r²SCAN+rVV10 run on bare W(110), inhibitor layer of butylamine (bound by BuNH2 → C4H10N* + ½ H2), 1.48 nm² cell, 0.7 molecules per nm² (remark: this form may be reached only by further steps) finished: mean length of the N-W bonds to the surface = 2.18 Å, mean Bader charge of a molecule's largest adsorbed fragment = -0.55 e, change in the cell's dipole moment from the uninhibited surface (positive if its positive end points outward) = 0.48 e Å